MoSi₂ (space group I4/mmm), H in an interstitial position by r2SCAN (remark: not checked against measurements) => formation energy relative to that of H's most stable site (extreme Mo-rich limit, where a native defect costs no energy) 0.93 eV, formation energy relative to that of H's most stable site (extreme Si-rich limit, where a native defect costs no energy) 0.66 eV, formation energy relative to that of H's most stable site (chemical potentials midway between their two extremes) 0.00 eV
clean Mo(110) surface, Cl atom (in Cl3Mo; bonded to Mo, and to 3 Mo of the surface) of the adsorbed product of the step MoCl4* → MoCl3* + Cl* (earlier: MoCl5 dissociates at its bond to Cl), surface coverage 0.89 nm⁻² by RPBE ΔSCF on r2SCAN+rVV10 geometries (remark: its lab check passed, but had no case like this; the product may have lower forms) => core-level Cl 2p3/2 binding energy (from the Fermi level, calibrated to one measured line) 199.57 eV
TiN(111), with a full layer of O in the places of the next N, and H on one O in three, reaction O-H* + Hf(NO3)4 → O-Hf(NO3)3* + HNO3, 0.93 nm² cell, gas at 10 Pa by transition-state theory on optB88-vdW//r2SCAN+rVV10 (remark: r2SCAN+rVV10 missed its lab check on sticking probabilities; a lower path may exist; includes a rearrangement of the surface) => log10 of the net rate per site in s⁻¹, ignoring competing reactions (150 °C) -2.6, log10 of the net rate per site in s⁻¹, ignoring competing reactions (250 °C) 0.5, log10 of the net rate per site in s⁻¹, ignoring competing reactions (350 °C) 2.1, log10 of the net rate per site in s⁻¹, ignoring competing reactions (450 °C) 1.6
InGaZnO₄ (space group P2/m), indium–oxygen divacancy, cation-ordered structure, lowest-energy configuration for each charge state by HSEsol (remark: not checked against measurements) => relaxation volume (charge -1, Fermi level at the valence band top) 2.3 Å³, relaxation volume (charge -1, Fermi level at the conduction band bottom) -1.4 Å³, slope of the formation energy with tensile biaxial strain in the (001) plane (charge -1, Fermi level at the valence band top) 12 meV/%, slope of the formation energy with tensile strain under uniaxial stress along [100] (charge -1, Fermi level at the valence band top) 41 meV/%
hydroxylated monoclinic ZrO2(-111), with 4.5 bridging OH per nm², after adsorbing 6.0 HF per nm², 1.33 nm² cell by r2SCAN+rVV10 (remark: a rebuilt layer, which a real surface needn't reach) => highest occupied level of the slab (relative to vacuum) -6.78 eV, lowest unoccupied level of the slab (relative to vacuum) -2.44 eV
alpha-Al2O3 (space group R-3c), P on O's site, charge -1, no free-carrier scattering, 1e20 defects/cm³ by PBEsol (partly with r2SCAN force constants) + T-matrix and Boltzmann transport (remark: the same calculation in r2SCAN missed its lab check on dopants that give free carriers) => mean phonon-defect scattering rate from the mass change alone (2 THz) 0.025 ns⁻¹, mean phonon-defect scattering rate from the mass change alone (3 THz) 0.14 ns⁻¹, mean phonon-defect scattering rate from the mass change alone (4 THz) 0.49 ns⁻¹, mean phonon-defect scattering rate from the mass change alone (6 THz) 4.1 ns⁻¹, mean phonon-defect scattering rate from the mass change alone (8 THz) 14 ns⁻¹, mean phonon-defect scattering rate from the mass change alone (12 THz) 27 ns⁻¹
Al₃Zr (space group Pm3̄m), V_Al-V_Zr divacancy by r2SCAN (remark: this method missed its lab check on diffusion in compounds; a lower path may exist) => migration barrier 2.45 eV, activation energy of diffusion, formation plus migration (stoichiometric crystal at 300 °C) 3.81 eV, migration barrier counted from the lowest metastable state on its path 2.32 eV
Zr(MeCp)2Me(OMe) adsorbed on α-cristobalite SiO2(101) with 4.9 single silanols per nm², coverage 0.61 per nm², intact by r2SCAN+rVV10 => deformation energy of the surface 0.22 eV, deformation energy of the adsorbate 0.12 eV, interaction energy of the deformed adsorbate and surface -1.47 eV, nonlocal dispersion term of the adsorption energy -0.56 eV
4H-SiC, Al incorporated on the C sublattice, 4H polytype, hexagonal carbon site, q = +1, 2 unpaired spins, without phonon-carrier scattering, defect density 1e20 cm⁻³ by r2SCAN + T-matrix and Boltzmann transport (remark: this method missed its lab check on dopants that give free carriers; the defect's scattering is probably a little low; leaves out scattering by the defect's spin or reorientation) => mean phonon-defect scattering rate (2 THz) 0.92 ns⁻¹, mean phonon-defect scattering rate (3 THz) 5.9 ns⁻¹, mean phonon-defect scattering rate (4 THz) 38 ns⁻¹, mean phonon-defect scattering rate (6 THz) 280 ns⁻¹, mean phonon-defect scattering rate (8 THz) 230 ns⁻¹, mean phonon-defect scattering rate (12 THz) 140 ns⁻¹
amorphous oxide with a metal composition of In:Ga:Zn = 2:1:1, Zn atom (with a share of the trapped electrons; neighbours O at 2.00, 2.00 and 2.02 Å; nearest metal In at 2.85 Å; 1.43 Å from the defect) at an O vacancy (charge 0; the missing O was bonded to 2 In, 1 Ga and 1 Zn; nearest metals Zn at 1.4 Å, In at 2.3 Å, In at 2.4 Å, Ga at 2.4 Å and Zn at 3.5 Å) by HSE06 ΔSCF on r2SCAN geometries (remark: not checked against measurements; a learned potential made the glass; it may ionize in a larger cell) => core-level Zn 2p binding-energy shift (relative to its element's mean in the defect-free film) -0.19 eV
O–P bond scission of PO* to O* + P* over the Al/Ni termination of NiAl(110) by optB88-vdW//rev-vdW-DF2 (remark: the same calculation in rev-vdW-DF2 missed its lab check) => activation barrier from the adsorbed reactant 0.19 eV
Bi adsorbed on a freestanding phosphorene monolayer by HSE06 (remark: a charge is only barely stable; such values missed their lab check) => transition level above valence band (0/-1) 1.57 eV, transition level below conduction band (0/-1) 0.03 eV, transition level relative to the vacuum level (0/-1) -3.89 eV
O-site N in amorphous In-Zn mixed oxide ([In]:[Zn] = 1:1), originally fourfold-coordinated O site, 1.95 Å to Zn, 2.07 Å to In, 2.08 Å to Zn, 2.14 Å to In by HSE06 (relaxed in HSE06) (remark: a learned potential made the glass; not checked against measurements, and a related check on crystals missed; one site in one model) => transition level below conduction band (+1/0) 0.96 eV, transition level below conduction band (0/-1) 0.96 eV, transition level above valence band (+1/-1) 1.05 eV, transition level above valence band (+1/0) 1.05 eV, transition level above valence band (0/-1) 1.05 eV
the gas-phase dissociation MoHF4⁻ → MoF4 + H⁻ by ωB97M-V//ωB97X-D3(BJ) (remark: not checked against measurements) => dissociation energy at 0 K 4.19 eV
AlCl3* dissociation to AlCl2* + Cl* at the (0001) surface of ruthenium by optB88-vdW//rev-vdW-DF2 (remark: the same calculation in rev-vdW-DF2 missed its lab check; it probably has a faster way to split; no saddle, as the path falls straight to the products; the top lies below the separated reactants or products) => energy of the proposed path's top above the adsorbed reactant -0.04 eV, energy of the proposed path's top relative to the gas-phase reactant -2.34 eV
otherwise H-covered Si(001)-2×1, reaction Si3H8(g) → SiH(SiH3)2* + H* (dissociative adsorption) at the two atoms of one dimer (bare Si and bare Si), 2.36 nm² cell by transition-state theory on r2SCAN+rVV10 (remark: this method missed its lab check on barriers) => log10 of the rate constant of crossing the barrier in s⁻¹ (from the adsorbed state, 800 °C) 12.0, log10 of the rate constant of crossing the barrier in s⁻¹ (from the adsorbed state, 1000 °C) 12.2
wurtzite GaN (space group P63mc), Cd on Ga's site next to a vacancy of N, net spin 1 μB at charge +1 and 0 μB at charge 0 by HISS + one-dimensional multiphonon theory with HSE06 coupling (remark: one charge is never the lowest (negative U); other routes probably dominate; such values missed their lab check badly, and real capture can be far faster) => direct multiphonon capture cross-section at 300 K (electron capture at charge +1) 1.4e-24 cm²
the gas-phase reaction Ir(CH2CHCHCH2)Cp → Ir(CH2CHCHCH2) + Cp by optB88-vdW//PBE0-D3(BJ) (remark: not checked against measurements) => reaction enthalpy at 298 K 477.2 kJ/mol
bare Cu(111) surface relative to amorphous HfO₂ with 6.7 OH nm⁻², initial uptake of (cyclopentadienyl)tris(dimethylamido)hafnium after the inhibitor 3-hexyne (100 Pa; a full layer wherever it stays), precursor partial pressure 10 Pa by transition-state theory on optB88-vdW//r2SCAN+rVV10 (no better than guessing on published processes) (remark: r2SCAN+rVV10 missed its lab check on sticking probabilities; first steps on ideal surfaces, not a film's selectivity; one patch of a glass that a learned potential made; this approach missed its lab check on selectivity; uptake on Cu(111) is rough) => log10 of the uptake rate on Cu(111) over that on HfO2 (150 °C) -0.1, log10 of the uptake rate on Cu(111) over that on HfO2 (250 °C) -0.8, log10 of the uptake rate on Cu(111) over that on HfO2 (350 °C) -1.6
a free-standing (001) film of 6 cation layers cut from monoclinic (P21/c) Hf0.5Zr0.5O2, Hf and Zr in alternate planes, with 2 × (O replaced by NH) on each face per 27 Å² cell by r2SCAN+rVV10 (remark: not checked against measurements; sensitive to the arrangement of H) => mean bond length of O bound to 4 cations (at the face with the higher vacuum level) 2.24 Å, mean Bader charge of O bound to 4 cations (at the face with the higher vacuum level) -1.37 e
V_O defect in amorphous In-Ga-Zn oxide, In/Ga/Zn = 2/3/1, sample #7, 174 atoms by DD-PBE0 + transition-state theory with r2SCAN prefactors (remark: a learned potential made the glass; not checked against measurements; a lower path may be missing) => log10 of the defect's diffusivity in cm²/s (charge +2, at 100 °C) -24.6, log10 of the defect's diffusivity in cm²/s (charge +2, at 200 °C) -19.6, log10 of the defect's diffusivity in cm²/s (charge +2, at 300 °C) -16.3, log10 of the defect's diffusivity in cm²/s (charge +2, at 400 °C) -13.9
an O vacancy in amorphous In-Ga-Zn oxide (In:Ga:Zn = 2:1:2), mean over samples by HSE06 (remark: a learned potential made the glass; not checked against measurements; the RPA puts such levels lower in energy) => transition level below conduction band (+2/0, between each charge's most stable site) -0.28 eV
surface reaction CH₃NH_ads → CH₃N_ads + H_ads on single-crystal Co(0001) by RPBE//rev-vdW-DF2 => activation barrier from the adsorbed reactant 0.63 eV
the reaction AlH(acac)* → AlH* + acac* on Al-terminated RuAl(100), acac: acetylacetonate by optB88-vdW//rev-vdW-DF2 (remark: this method puts whole depositions too far uphill) => reaction energy (each species adsorbed separately) 1.31 eV
a-HfO₂ with an OH site density of 6.7 sites/nm², reaction O-H* + HfCp2Cl2 → O-Hf(C5H5)Cl2* + CpH (HfCp2Cl2 = dichlorobis(cyclopentadienyl)hafnium) at a full inhibitor layer of aniline (bound by aniline + OH* → C6H6N* + H2O; 4.2 per nm²), less one molecule per cell,, surface cell area 1.19 nm² by HSE06-D3(BJ)//r2SCAN+rVV10 (remark: not checked against measurements; one patch of a glass that a learned potential made; other bonds change too) => reaction energy (from the separated reactants to the adsorbed products) 0.04 eV, reaction energy (from the separated reactants to the separated products) 0.14 eV
polar orthorhombic (Pca21) Hf0.5Zr0.5O2 with Ti on 6.25% of the cation sites, (111) film at +2% biaxial strain, one quasi-random Hf15Zr15Ti2O64 cell, uniform polarization reversal with oxygen crossing the cation planes, through Pbcm by r2SCAN+rVV10 => mean travel of the anions relative to the cations 0.771 Å, effective charge of an anion over its travel -2.04 e
clean Ir(111) surface, Cl atom (bonded to Si) of intact adsorbed SiCl4, surface coverage 0.98 nm⁻² by r2SCAN ΔSCF on r2SCAN+rVV10 geometries (remark: not checked against measurements; at best metastable, as a reacted form is lower; a charge-transfer final state, so the main line may lie higher) => core-level Cl 2p3/2 binding-energy shift (relative to Cl bonded to Si in gaseous SiCl4, after adding the adsorbate-free surface's work function) -2.38 eV, final-state (screening) part of the Cl 2p3/2 shift (relative to Cl bonded to Si in gaseous SiCl4, after adding the adsorbate-free surface's work function) -2.26 eV
wurtzite-phase Al₀.₆₇Sc₀.₃₃N (0001) layer between two grounded N-terminated TiN (111) contacts, 8-cation-plane alloy slab with ordered zigzag chains of the minor cation, TiN in the NaCl structure epitaxially strained to the slab, atomically abrupt contacts, no domain walls by r2SCAN+rVV10 (remark: this method missed its lab check; the electrode is strained by up to 5.6%; includes any change in the interface's bonding) => change in the electron barrier on polarization switching (pointing away from the electrode minus toward it) -0.02 eV, change in the electron barrier on polarization switching (pointing away from the electrode minus toward it, scaled to a thick film) -0.02 eV, effective screening length -0.001 Å
trimethyl(pyrrolidino)silane adsorbed on amorphous Si3N4 with 4.3 NH2 and 4.3 NH per nm², molecular adsorption, coverage 0.86 nm⁻² by r2SCAN+rVV10 (remark: one small patch, and a learned potential made the glass; the surface is metastable, as it has a lower form) => shortest hydrogen bond (N-H···N, from the surface's H to the acceptor) 2.18 Å, largest change in C-N bond length on adsorption 0.011 Å
intermediate in the aqueous cleavage of the Si-Si bond of Si(SiH3)(OH)2-SiH3 (a cluster model of silicon) by HO2⁻ (keeping its O-O bond), 3 further explicit waters, etchant at 1 mol/L, associative path; at this point: adduct by B3LYP-D4/C-PCM => Si-Si distance (bond to the leaving group) 2.398 Å
Au substituting for W in free-standing monolayer 2H-WS₂ by HSE06 (remark: a lower bound, as the guest's own compounds aren't counted; not checked against measurements) => formation energy when neutral (W-rich, with Au from fcc Au) 7.38 eV, formation energy when neutral (S-rich, with Au from fcc Au) 4.63 eV
L12 Al3Sc (space group Pm-3m), Au on Sc's site by RPBE (remark: not checked against measurements) => lowest principal value of the elastic dipole (positive if it expands the crystal) 1.6 eV, middle principal value of the elastic dipole (positive if it expands the crystal) 1.6 eV, highest principal value of the elastic dipole (positive if it expands the crystal) 3.1 eV